Calculated properties

Compound, Symmetry, Case, Method, Remark, Result
diamond (carbon), -, Mn_i, HSE06, a lower state may be missing; less sure for a partly filled d or f shell; the host's gap may be too narrow; this method missed its lab check, ε(+1/0) − E_v 1.81 eV; E_c − ε(+1/0) 3.48 eV; ε(0/-1) − E_v 3.40 eV; E_c − ε(0/-1) 1.90 eV
quartz (silicon dioxide), No. 154, "Au_i, total magnetic moment 1 μB for q = 0 and 0 μB for q = -1, metastable configuration at q = -1", HSE06, one charge is never the lowest (negative U), ε(0/-1) − E_v 4.90 eV; E_c − ε(0/-1) 2.93 eV
beta-silicon nitride, No. 176, "(B_Si + C_Si) complex, minimum-energy configuration at every charge state", r²SCAN, the pair may not be bound; its two charges lie on unlike sites or axes; not checked against measurements, ε(0/-1) − E_v 0.94 eV; pressure coefficient of the (0/-1) transition level relative to the valence band maximum -39 meV/GPa; pressure coefficient of E_C − ε(0/-1) 54 meV/GPa
anatase titania, No. 141, Pd_i, DD-RSH-CAM, a lower state may be missing; less sure for a partly filled d or f shell; this method missed its lab check, ε(+4/+2) − E_v 1.73 eV; E_c − ε(+4/+2) 2.93 eV; ε(+2/+1) − E_v 3.55 eV; E_c − ε(+2/+1) 1.11 eV; ε(+1/0) − E_v 4.42 eV; E_c − ε(+1/0) 0.24 eV
wurtzite AlN, P63mc, Ir on Al's site, DD-RSH-CAM, "spin-orbit coupling matters here, and is left out; less sure for a partly filled d or f shell", ε(-1/-2) − E_v 5.11 eV; E_c − ε(-1/-2) 1.29 eV; ε(-2/-3) − E_v 5.80 eV; E_c − ε(-2/-3) 0.59 eV
3C-silicon carbide, No. 216, Cu_i, r2SCAN with HSE06 band edges + a hydrogenic model with r2SCAN's band mass, a lower state may be missing; less sure for a partly filled d or f shell, ε(+1/0) − E_v 2.19 eV; E_c − ε(+1/0) 0.04 eV
interstitial Ag atom in hydrogenated amorphous silicon containing 10 at.% hydrogen, -, "ground-state site in each structural model, averaged over models", DD-PBE0 on r2SCAN geometries, not checked against measurements; a learned potential made the glass, ε(+1/-1) − E_v 0.71 eV
isolated Se adatom on an unsupported GaSe monolayer, -, -, r2SCAN+rVV10 + spin-orbit coupling, such values missed their lab check, ε(+2/+1) − E_v -0.75 eV; E_c − ε(+2/+1) 3.32 eV; charge-state transition energy E(+2/+1) on the absolute vacuum scale -6.80 eV
cubic Y2O3, Ia-3, "interstitial O, in its lowest form at each charge", DD-r2SCAN, not checked against measurements, ε(+1/0) − E_v 1.42 eV; pressure coefficient of the (+1/0) transition level relative to the valence band maximum -8 meV/GPa; pressure coefficient of E_C − ε(+1/0) 38 meV/GPa
wurtzite indium(III) nitride, No. 186, Mg_i, DD-RSH-CAM + a hydrogenic model with r2SCAN's band mass, an unsure finite-size correction; a lower state may be missing; this method missed its lab check, ε(+2/+1) − E_v 0.66 eV; E_c − ε(+2/+1) 0.02 eV; ε(+1/0) − E_v 0.68 eV; E_c − ε(+1/0) 0.00 eV
zinc-blende boron arsenide, -, Cu_i, DD-RSH-CAM + a hydrogenic model with r2SCAN's band mass, a lower state may be missing; less sure for a partly filled d or f shell; this method missed its lab check, ε(+1/0) − E_v 1.75 eV; E_c − ε(+1/0) 0.05 eV
silicon carbodiimide nitride, No. 41, F_i, DD-RSH-CAM, a lower state may be missing; the guest may have taken a host atom's site; this method missed its lab check, ε(0/-1) − E_v 2.77 eV; E_c − ε(0/-1) 4.70 eV
HZO, No. 2, "As_Zr, alloy with ordered site occupancies", DD-RSH-CAM, this method missed its lab check, ε(+1/-1) − E_v 3.03 eV; E_c − ε(+1/-1) 3.48 eV
trigonal LN, -, Y_Nb, DD-RSH-CAM, -, ε(+4/+2) − E_v 1.99 eV; E_c − ε(+4/+2) 4.31 eV; ε(+2/-2) − E_v 2.22 eV; E_c − ε(+2/-2) 4.07 eV
extra Au atom on the surface of free-standing pentagonal monolayer PdS2, -, -, r2SCAN+rVV10 + spin-orbit coupling, such values missed their lab check, ε(+1/0) − E_v -0.22 eV; E_c − ε(+1/0) 1.64 eV; charge-state transition energy E(+1/0) on the absolute vacuum scale -5.97 eV; ε(0/-1) − E_v 1.06 eV; E_c − ε(0/-1) 0.35 eV; charge-state transition energy E(0/-1) on the absolute vacuum scale -4.68 eV
diamond cubic silicon, -, "(Pd_Si + H_i) complex, spin-polarized, total moment 0 μB at charge state +1 and 1 μB at charge state 0", DD-r2SCAN, -, ε(+1/0) − E_v 0.41 eV; E_c − ε(+1/0) 0.73 eV
"Rh interstitial in hydrogenated amorphous silicon nitride (a-SiN:H, 20 at.% H)", -, "ground-state site in each structural model, averaged over models", r2SCAN+rVV10 on r2SCAN geometries, not checked against measurements; the glass is a bond-switching model; the guest binds to a flaw of the glass in some cells; inside a band, ε(+3/+2) − E_v -0.51 eV
trigonal Te, P3121, interstitial Cu, DD-RSH-CAM + a hydrogenic model with r2SCAN's band mass, "an unsure finite-size correction; a lower state may be missing; spin-orbit coupling matters here, and is left out; less sure for a partly filled d or f shell; this method missed its lab check", ε(+1/0) − E_v 0.44 eV; E_c − ε(+1/0) 0.00 eV
MgO, Fm-3m, "Tc on Mg's site, in its lowest form at each charge", r²SCAN, not checked against measurements, ε(+1/0) − E_v 3.42 eV; pressure coefficient of the (+1/0) transition level relative to the valence band maximum -1 meV/GPa; pressure coefficient of E_C − ε(+1/0) 62 meV/GPa
vanadium on W's site in free-standing monolayer WSe2 (2H) under 2% biaxial compression, -, -, rev-vdW-DF2, such values missed their lab check, ε(0/-1) − E_v 0.47 eV; E_c − ε(0/-1) 1.08 eV; charge-state transition energy E(0/-1) on the absolute vacuum scale -4.77 eV
wurtzite beryllia, -, Cu_Be, r2SCAN with HSE06 band edges, less sure for a partly filled d or f shell; the carriers may be the host's own; a charge may not be stable; the host's gap may be too narrow; this method missed its lab check, ε(+2/+1) − E_v 0.31 eV; E_c − ε(+2/+1) 9.25 eV
In_ad on free-standing ML phosphorene, -, -, rev-vdW-DF2, depends on the cell's size; a carrier spreads over the cell; such values missed their lab check, ε(+1/0) − E_v 0.37 eV; E_c − ε(+1/0) 0.41 eV; charge-state transition energy E(+1/0) on the absolute vacuum scale -4.78 eV
GeSi3, No. 115, "Co_Si, at the 1c lattice site of an ordered alloy, surrounded by 4 silicon atoms averaging 2.36 Å from the site", HSE06, less sure for a partly filled d or f shell; this method missed its lab check, ε(0/-1) − E_v 0.47 eV; E_c − ε(0/-1) 0.45 eV
extra In atom in OSG (SiCOH) with a methyl group on every Si, -, "ground-state site in each structural model, averaged over models", r2SCAN+rVV10 on r2SCAN geometries, not checked against measurements; the glass is a bond-switching model; inside a band, ε(+2/+1) − E_v -0.61 eV
Cu atom dissolved interstitially in amorphous AlN, -, "ground-state site in each structural model, averaged over models", HSE06 on r2SCAN geometries, "not checked against measurements; a learned potential made the glass; a charge between them is left out, as it didn't stay on the guest", ε(+1/-1) − E_v 2.61 eV
an extra Sn atom in amorphous sp²-bonded BN, -, mean over cells' lowest sites, PBEsol on r2SCAN geometries, not checked against measurements; the glass is a bond-switching model; the guest binds to a flaw of the glass in some cells; an electronic state is unsure; charge or spin leaves the guest in some cells, ε(+2/0) − E_v 0.91 eV
Bi-site Sn in free-standing BiOCl single layer, -, -, r2SCAN+rVV10 + spin-orbit coupling, such values missed their lab check, ε(+1/-1) − E_v 1.75 eV; E_c − ε(+1/-1) 1.09 eV; charge-state transition energy E(+1/-1) on the absolute vacuum scale -5.98 eV
Si2ON2, Cmc21, interstitial Ru, r2SCAN with HSE06 band edges, a lower state may be missing; less sure for a partly filled d or f shell; an unsure finite-size correction; the host's gap may be too narrow, ε(+2/+1) − E_v 1.62 eV; E_c − ε(+2/+1) 5.00 eV
Dy2O3, Ia-3, "Zr on Dy's site, on the 8a site with 6 O neighbours at a mean 2.28 Å", HSE06, less sure for a partly filled d or f shell; a lower state may be missing; a charge may not be stable; the host's gap may be too narrow; this method missed its lab check, ε(0/-1) − E_v 5.40 eV; E_c − ε(0/-1) 0.07 eV
alpha-germanium monotelluride, No. 160, Sn_Te, DD-RSH-CAM + a hydrogenic model with r2SCAN's band mass, "spin-orbit coupling matters here, and is left out; this method missed its lab check", ε(0/-1) − E_v 0.00 eV; E_c − ε(0/-1) 0.55 eV; ε(-1/-2) − E_v 0.00 eV; E_c − ε(-1/-2) 0.55 eV
monoclinic HfO2, P21/c, "P on Hf's site, net spin 0 μB at charge +1 and 1 μB at charge 0, in a metastable form at charge 0", HSE06, one charge is never the lowest (negative U), ε(+1/0) − E_v 5.17 eV; E_c − ε(+1/0) 0.55 eV
tetragonal barium titanium oxide, -, Ru_Ti, G0W0@r2SCAN + r2SCAN relaxation energies, the perfect host is probably unstable at 0 K; less sure for a partly filled d or f shell; a charge may not be stable; the host's gap is unsure; not converged with the cell's size; not checked against measurements, ε(-1/-2) − E_v 2.39 eV